Calculated properties

aqueous cleavage of the Si-N bond of Si(OPO(OH)2)(OH)2-NHSiH3 (a cluster model of nitride in phosphoric acid) by OH⁻ with N(CH3)4⁺, with 3 extra water molecules treated explicitly, 1 mol L⁻¹ preassembled etchant, via an associative pathway
functional: LC-ωPBE-D3(BJ)/SMD//B3LYP-D4
remark: this method missed its lab check; ωB97M-V's Si-N barriers are far below those from measured etch rates
Gibbs energy barrier at 25 °C (largest rise from the reactants or any minimum reached first): 59.7 kJ/mol
log10 of the Eyring rate per bond in s⁻¹ (25 °C, 1 mol/L of preassociated etchant): 2.3

Zn_4/W₂N(001), tetragonal β-Mo₂N prototype, unterminated, unreacted on the surface
functional: PBEsol
remark: the same calculation in r2SCAN+rVV10 missed its lab check; the surface is metastable, as it has a lower form
energy of the heaped or upright form less the flat-lying form: 1.65 eV

ordered Hf₀.₅Zr₀.₅O₂ (space group Pc, No. 7), (V_O–Y_Hf) defect complex, ordered alloy, ground-state structure in each charge state
functional: DD-r2SCAN
remark: not checked against measurements
lowest principal value of the elastic dipole (positive if it expands the crystal) (charge +1, Fermi level at the valence band top): 4.5 eV
middle principal value of the elastic dipole (positive if it expands the crystal) (charge +1, Fermi level at the valence band top): 7.2 eV
highest principal value of the elastic dipole (positive if it expands the crystal) (charge +1, Fermi level at the valence band top): 11.3 eV

adsorbate-free Ir(111) surface, ordered monolayer of the carboxylic acid C7HF5O2 (R-COOH → RCOO* + ½ H2, R = pentafluorophenyl), molecules packed at 3.93 per nm², 2 to a cell
functional: BEEF-vdW on rev-vdW-DF2 geometries
remark: this kind of calculation missed its lab check; such changes were mostly too negative
change in work function on coating: -0.24 eV

amorphous In-Zn mixed oxide with a molar In-to-Zn ratio of 1:5, O atom (bonded to 1 In and 3 Zn; 3.19 Å from the defect) at an O vacancy (charge 0; the missing O was bonded to 1 In and 3 Zn; nearest metals Zn at 1.5 Å, Zn at 2.0 Å, Zn at 2.4 Å, In at 2.5 Å and Zn at 3.1 Å)
functional: HSE06 on r2SCAN geometries
remark: such values missed their lab check; a learned potential made the glass
quadrupole coupling C_Q of ¹⁷O: 1.69 MHz

TiN(100) (clean surface), Cl atom (bonded to Si, and to Ti of the surface; Cl-Si 2.35 Å, Cl-surface Ti 2.52 Å; one of 2 alike) of intact adsorbed SiMeCl3, adsorption density 0.86 nm⁻²
functional: r2SCAN ΔSCF on r2SCAN+rVV10 geometries
remark: its lab check passed, but had no case like this; at best metastable, as a reacted form is lower
core-level Cl 2p3/2 binding energy (from the Fermi level, calibrated to one measured line): 199.58 eV

H diffusion along the Σ3(111)[1-10] symmetric tilt GB in fcc Cu
functional: RPBE
remark: the same calculation in r2SCAN missed its lab check
segregation energy from its most stable site in bulk Cu (negative if bound): 0.00 eV

bare (100)-oriented ZrN surface, ordered monolayer of the carboxylic acid C5H10O2 (R-COOH → RCOO* + ½ H2, R = butyl)
functional: r2SCAN+rVV10 on rev-vdW-DF2 geometries
remark: this kind of calculation missed its lab check
packing density with the lowest energy per molecule (out of 3.18, 3.82 and 4.77): 3.18 molecules/nm²

hydrogen-terminated Ge(001)-2×1 surface, reaction GeH3(g) + H* → GeH4(g) (abstraction by a radical) at a surface Ge atom, 2.56 nm² simulation cell
functional: rev-vdW-DF2//r2SCAN+rVV10
remark: not checked against measurements
adsorption energy before reaction (negative if bound): -0.16 eV
reaction energy (from the separated reactants to the separated products): -0.67 eV
reaction energy (from the separated reactants to the adsorbed products, before desorption): -0.88 eV
desorption energy of the gaseous product: 0.21 eV

OH-terminated 4H-SiC(0001) (one OH per surface Si atom), F atom (in CHF2; bonded to C; one of 2 alike) of reacted CF2 (turned into CHF2 (with H from the slab, on O)), adsorption density 1.02 nm⁻²
functional: r2SCAN ΔSCF on r2SCAN+rVV10 geometries
remark: an idealized termination; other products may be lower
core-level F 1s binding energy (from the vacuum level of the adsorbate-free surface, calibrated to one measured line): 691.86 eV

Ge_db + F (site back-bonded to three Ge) near the interface of a GeO₂ film on a Ge(001) substrate, 0.8 angstroms inside the germanium from interface 1
functional: r2SCAN
remark: one site in one model; the site was built around H, so may be tight; a lower structure may be missing; not checked against measurements
binding energy (positive if bound) relative to a free F atom (charge 0 before and after): 4.43 eV
binding energy (positive if bound) relative to a free F atom (Fermi level at the VBM of Ge): 4.29 eV
binding energy (positive if bound) relative to a free F atom (Fermi level at mid-gap of Ge): 4.16 eV
binding energy (positive if bound) relative to a free F atom (Fermi level at the CBM of Ge): 4.03 eV

O3 adsorbed on Pt(111), with a quarter layer of O in fcc hollows (2×2), coverage 0.94 per nm², reacted: split into O2 (on Pt) and O (on Pt), 1 O-O bond opened
functional: rev-vdW-DF2
remark: not checked against measurements; other products may be lower
reactive adsorption energy from the gas (negative if exothermic): -2.17 eV

insertion RhCl(CO)₂(g) + GeH₂(g) → Rh(GeH₂Cl)(CO)₂(g)
functional: ωB97X-D3(BJ)
remark: the bond is only partly broken in the product
Rh-Cl distance (broken bond, in the product): 2.43 Å
Rh-Cl Mayer bond order (broken bond, in the product): 0.44
Rh-Ge distance (new bond in the product): 2.36 Å
Rh-Ge Mayer bond order (new bond in the product): 0.78
Ge-Cl distance (new bond in the product): 2.30 Å
Ge-Cl Mayer bond order (new bond in the product): 0.69

an O vacancy near the interface of Al2O3 on In-terminated InP(001), 0.1 Å into the amorphous Al2O3 from interface 1, the upper cation-terminated (001) face of InP against Al2O3, total charge 0, reaction: the O vacancy + H2 → 2 H on its cations
functional: HSE06
remark: one path at one site in one model; not checked against measurements
forward barrier: 0.98 eV

Al₂O₃ (amorphous), one triplet O2 molecule, at rest in the lowest-energy site of one cell, centered 2.36 Å from the nearest atom of the pristine glass, shortest contact O–Al 2.37 Å
functional: r2SCAN+rVV10
remark: a learned potential made the glass; the search can miss sites where the gas takes an electron or reacts
Bader charge of the molecule: -0.15 e
share of the free molecule's spin that stays on it: 0.94
bond length in the molecule: 1.226 Å
largest displacement of an atom of the glass: 0.18 Å
strain energy of the glass: 0.17 eV

gaseous PO2, name: phosphorus dioxide
functional: binary-encounter-Bethe (BEB) theory on G0W0 levels//ωB97X-D3(BJ)
remark: this method missed its lab check
peak total electron-impact ionization cross section: 5.64 Å²

O diffusion along the coincidence interface of Mo(110) with TiN(001), 12:10 lattice match, 26.2° rotation, strains of -1.9% and -4.1% in TiN
functional: r2SCAN
remark: this method missed its lab check; an idealized interface
segregation energy from its most stable site in bulk Mo (negative if bound): -2.71 eV

the reaction HCOOH* → HCOO* + H* on Mo(321) precovered with 6.3 Br per nm², 1.11 nm² cell
functional: r2SCAN+rVV10//rev-vdW-DF2
remark: the same calculation in rev-vdW-DF2 missed its lab check on clean surfaces' barriers
activation barrier from the adsorbed reactant: 0.41 eV
reverse activation barrier from the separately adsorbed products: 1.45 eV
energy of the transition state less that on the clean surface, both relative to the gas: 0.62 eV

bare C54-TiSi2(001), C atom (in C3H9Si; bonded to 3 H and Si; one of 2 alike) of reacted SiMe3(OMe) (split into C3H9Si (on Si and Ti) and CH3O (on Ti)), coverage 0.64 per nm²
functional: r2SCAN ΔSCF on r2SCAN+rVV10 geometries
remark: not checked against measurements; the thin slab distorts; the surface is metastable, as it has a lower form; other products may be lower
core-level C 1s binding-energy shift (relative to C bonded to 3 H and Si in gaseous SiMe3(OMe), after adding the adsorbate-free surface's work function): -1.83 eV
initial-state part of the C 1s shift (relative to C bonded to 3 H and Si in gaseous SiMe3(OMe), after adding the adsorbate-free surface's work function): 0.31 eV
final-state (screening) part of the C 1s shift (relative to C bonded to 3 H and Si in gaseous SiMe3(OMe), after adding the adsorbate-free surface's work function): -2.14 eV

a-InGaZnO₄ (low density, 5.53 g/cc), In atom (bonded to 5 O; 3.78 Å from the defect) at interstitial H (charge +1; as a hydroxyl; nearest metals Zn at 2.4 Å, Ga at 2.7 Å, Zn at 2.8 Å, Ga at 2.8 Å and Zn at 2.9 Å)
functional: LAK on r2SCAN geometries
remark: such values missed their lab check, which had only other elements; a learned potential made the glass
quadrupole coupling C_Q of ¹¹⁵In: -182 MHz

the aqueous cleavage of the Si-H bond of Si-H on the dimer of a nine-atom cage cut from Si(100) and capped with H (a cluster model of silicon) by HF2⁻ with NH4⁺, 3 further explicit waters, etchant at 1 mol/L, its parts already together, associative path
functional: LC-ωPBE-D3(BJ)/SMD//B3LYP-D4
remark: this method missed its lab check
Gibbs energy of the reactant complex relative to the separated reactants (25 °C): 24.6 kJ/mol
Gibbs energy of the intermediate relative to the separated reactants (adduct, 25 °C): 69.5 kJ/mol
Gibbs energy of the second transition state relative to the separated reactants (Si-H breaks and H transfer, 25 °C): 125.9 kJ/mol
Gibbs energy of the product complex relative to the separated reactants (25 °C): -0.6 kJ/mol

ZnO (space group P63mc), wurtzite structure, under a constant hydrostatic pressure of 8 GPa, in shear on (0001) along [1-100], other stresses relaxed, stress and strain counted from the hydrostatic state
functional: r2SCAN
strain enthalpy (at 21% shear strain): 45.1 meV/atom
strain enthalpy (at 24.5% shear strain): 59.3 meV/atom
strain enthalpy (at 28% shear strain): 74.2 meV/atom
strain enthalpy (at 31.5% shear strain): 89.4 meV/atom
strain enthalpy (at 33.2% shear strain): 96.8 meV/atom
strain enthalpy (at 35% shear strain): 103.9 meV/atom

BaTiO₃-based perovskite alloy with 1 Na on the Ba sublattice and 1 F on the O sublattice per 8 formula units, stress-free P1 cell, most stable ordering found, pseudocubic frame with a ≤ b ≤ c
functional: PBEsol on r2SCAN+rVV10 geometries
remark: not checked against measurements; functionals give different space groups
mean Born effective charge of Ti along a: 6.84 e
mean Born effective charge of Ti along b: 6.18 e
mean Born effective charge of Ti along c: 5.56 e
mean Born effective charge of O along a: -3.20 e
mean Born effective charge of O along b: -2.98 e
mean Born effective charge of O along c: -2.76 e

cubic yttrium sesquioxide (space group Ia-3, No. 206), Al_Y, Y site, CN = 6 (O), d_avg = 2.28 Å, M = 2 μB (q = +2), 1 μB (q = +1)
functional: HSE06
transition level above valence band (+2/+1): 0.63 eV
transition level below conduction band (+2/+1): 5.03 eV

2H-MoS₂ (P63/mmc) substitutionally doped with ruthenium to 7.7×10²⁰ cm⁻³ (4.17% of the molybdenum sites), bulk layered host, neutral dopants in periodic supercell geometry, lattice held at undoped r2SCAN+rVV10 values, site sym. mm2, w/o SOC
functional: r2SCAN on r2SCAN+rVV10 geometries
remark: not checked against measurements; another form is close in energy, and other methods may prefer it; the valence band edge is ill-defined
calculated mean energy of the lowest impurity band in the gap (above the valence band edge): 0.26 eV
calculated bottom of the lowest impurity band in the gap (above the valence band edge): 0.17 eV
calculated top of the lowest impurity band in the gap (above the valence band edge): 0.33 eV
filling of the lowest impurity band in the gap: 100 %
share on Ru of the lowest impurity band in the gap: 22 %
share on Ru's neighbors of the lowest impurity band in the gap: 12 %

β-Si3N4 (space group P63/m), Ge on Si's site next to P on Si's site, net spin 1 μB at charge 0 and 0 μB at charge -1, in a metastable form at charge 0
functional: r2SCAN
remark: one charge is never the lowest (negative U); it has rearranged away from the named sites
mass-weighted displacement ΔQ between the charge states (0/-1): 8.59 amu^½ Å
largest displacement of an atom between the charge states (0/-1): 1.41 Å

amorphous In-Zn mixed oxide with a molar In-to-Zn ratio of 1:1, nearest metal to an H on metal at an O vacancy holding one H (charge -1; with two electrons trapped on metals)
functional: LAK ΔSCF on r2SCAN geometries
remark: not checked against measurements; a learned potential made the glass; without the cell's charged background, about 0.2 eV higher per unit of positive charge; most sites may ionize in a larger cell; some sites aren't minima in HSE06; most sites are probably less stable than at charge +1
core-level In 3d binding-energy shift (relative to its element's mean in the defect-free film, mean over 5 sites where that is In): 0.01 eV
core-level In 3d binding-energy shift (relative to its element's mean in the defect-free film, lowest of 5 sites where that is In): -0.29 eV
core-level In 3d binding-energy shift (relative to its element's mean in the defect-free film, highest of 5 sites where that is In): 0.51 eV
core-level Zn 2p binding-energy shift (relative to its element's mean in the defect-free film, mean over 12 sites where that is Zn): 0.14 eV
core-level Zn 2p binding-energy shift (relative to its element's mean in the defect-free film, lowest of 12 sites where that is Zn): -0.44 eV
core-level Zn 2p binding-energy shift (relative to its element's mean in the defect-free film, highest of 12 sites where that is Zn): 0.61 eV

SiH₃SiH₂SiH₂ on the Si-terminated tetragonal MoSi₂(112) surface at an initial Cl coverage of 8.1 atoms/nm², periodic surface cell of 1.24 square nanometres
functional: optB88-vdW//rev-vdW-DF2
remark: the same calculation in rev-vdW-DF2 missed its lab check on clean surfaces; the surface itself rearranges; the layer rearranges into a higher form than its reference, and a lower one may exist; the layer has a lower arrangement that the search missed; may include a further rebuilding of the surface
formation energy (against SiH4(g) and H2(g)): 0.21 eV
change in adsorption energy from the clean surface (positive if weaker): 1.27 eV

GaN (gallium mononitride), (Si_Ga–Cd_Ga) defect complex, ground-state structure at each charge state q
functional: HSE06
remark: not checked against measurements
transition level above valence band (+1/0): 0.16 eV
pressure coefficient of the transition level's height above the valence band (+1/0): -4 meV/GPa
pressure coefficient of the transition level's depth below the conduction band (+1/0): 42 meV/GPa

monoclinic HfO2 (space group P21/c), N on O's site next to a vacancy of O, on the O site with 4 Hf neighbours at a mean 2.20 Å and the O site with 3 Hf neighbours at a mean 2.08 Å, net spin 1 μB at charge +2 and 0 μB at charge +1, in a metastable form at charge +2
functional: DD-r2SCAN
remark: one charge is never the lowest (negative U)
transition level above valence band (+2/+1): 1.32 eV
transition level below conduction band (+2/+1): 5.26 eV

amorphous In-Ga oxide (In:Ga = 1:5), O atom (neighbours Ga at 1.79 Å (which has 4 O), Ga at 1.84 Å (4 O), Ga at 1.95 Å (6 O); 3.03 Å from the defect) at an O vacancy holding one H (charge +1; as H on metal; the missing O was bonded to 4 Ga; nearest metals Ga at 1.9 Å, Ga at 2.1 Å, Ga at 2.5 Å, Ga at 2.7 Å and Ga at 3.0 Å)
functional: r2SCAN ΔSCF
remark: not checked against measurements; a learned potential made the glass; the structure isn't a minimum in HSE06; includes a lasting rearrangement of the glass; without the cell's charged background, about 0.2 eV higher per unit of positive charge
core-level O 1s binding-energy shift (relative to its element's mean in the defect-free film): -0.03 eV

hydroxylated hexagonal La₂O₃(0001) (10.0 OH/nm²), surface O atom (bonded to H and 2 La; accepting an H bond from O; 0.2 Å above the adsorbate-free surface's top heavy atom) beside intact adsorbed MeOH, adsorption density 0.83 nm⁻²
functional: HSE06 ΔSCF on r2SCAN+rVV10 geometries
remark: its lab check passed, but had no case like this; one of several forms of this termination; the surface is metastable, as it has a lower form; a bond of the surface opens; a little less sure, as it converged slowly
core-level O 1s binding energy (from the vacuum level of the adsorbate-free surface, calibrated to one measured line): 534.85 eV